DFT results

At the DFT-r2SCAN level, the (100) facet of BaNiO2 (Cmcm, No. 63) (t_film = 8.4 Å) shows an ionization energy of 3.24 eV.

At the DFT (LDA) level, a 2D sheet of chromium thiochloride (P3m1, No. 156) (2-layer slab) (remark: doubtful) shows an ionization energy of 6.14 eV.

According to DFT-r2SCAN, the (100) facet of Sr3Cr2O8 (C2, No. 5) (t_film = 8.6 Å) has an ionization energy of 3.99 eV.

According to DFT (LDA), the (010) facet of SrHN (Cmcm, No. 63) (t_film = 12.6 Å) has an ionization energy of 2.55 eV.

At the TASK level, the (001) surface of KBH4 (P42/nmc) (13.0 Å film) shows an ionization energy of 7.10 eV.

According to BEEF-vdW, the (010) facet of monoclinic Ba2BiSbO6 (t_film = 9.0 Å) has an ionization energy of 5.12 eV.

At the DFT-r2SCAN level, the (010) surface of wolframite-type GaTaO4 (P2/c) (16.7 Å film) shows an ionization energy of 7.89 eV.

According to DFT-r2SCAN, a sheet of Ag2TeI6 (P-31m) (2 layers) has an ionization energy of 6.03 eV.

At the HISS level, a Sb-on-Se substitution (Sb_{Se}) (site 3 of 3) in a sheet of ordered InSe0.75S0.25 (1 in every 12 substituted) (remark: doubtful) shows an ionization energy of 6.61 eV.

According to DFT-HSE06, the (100) facet of ordered Cd0.5Hg0.5S0.5Se0.5 (Pmn2_1, No. 31) (t_film = 10.6 Å) has an ionization energy of 6.22 eV.

According to r2SCAN+rVV10, the (001) facet of ordered Sn0.5Ge0.25Si0.25 (P2_1/m, No. 11) (H-terminated 20.9 Å slab) has an ionization energy of 4.52 eV.

According to HSEsol, a (11-20)-oriented film of ordered Mg0.25Cd0.5Hg0.25Te (thickness ≈ 9 Å, Se substituted for the outermost Te) has an ionization energy of 5.97 eV.

According to vdW-DF3-opt1, the (11-20) facet of BaGeOsO6 (P312, No. 149) (t_film = 10.3 Å) has an ionization energy of 5.52 eV.

At the r2SCAN+SOC level, the (11-20) facet of iridium(III) fluoride (R-3c, No. 167) (t_film = 4.9 Å) shows an ionization energy of 6.52 eV.

According to HISS+SOC, a 2D sheet of ordered W0.5Mo0.5SSe (P2/m, No. 10) (3-layer slab) (remark: doubtful) has an ionization energy of 6.04 eV.

At the DFT (LDA) level, the (010) facet of ordered Sc0.6In0.2Ga0.2N (Imm2, No. 44) (t_film = 9.0 Å) shows an ionization energy of 4.23 eV.

According to DFT-r2SCAN, the (001) facet of dilithium peroxide (Pnma, No. 62) (t_film = 6.2 Å) has an ionization energy of 4.08 eV.

At the HSE06+D3 level, a 2D sheet of InSbS (C2/m, No. 12) (4-layer slab) shows an ionization energy of 5.42 eV.

At the DFT-HSE06 level, the (100) facet of ordered Ga0.2Al0.8As (I-4m2, No. 119) (t_film = 4.0 Å) shows an ionization energy of 6.05 eV.

According to WC, the (111) facet of lithium hexahydridoplatinate(IV) (Fm-3m, No. 225) (t_film = 7.6 Å) has an ionization energy of 6.36 eV.

At the DFT-PBEsol level, a 2D sheet of PdTeI2 shows an ionization energy of 5.69 eV.

According to r2SCAN+D3(BJ), the (001) facet of AuAsTe (C2/m, No. 12) (t_film = 6.6 Å) has an ionization energy of 4.80 eV.

According to DFT (LDA), a (10-11)-oriented film of strontium monoxide (around 15 Å in thickness) has an ionization energy of 4.12 eV.

According to r2SCAN+D3(BJ)-ATM, the (11-20) facet of Y3ScC2Se2 (P3m1, No. 156) (t_film = 9.1 Å) has an ionization energy of 3.93 eV.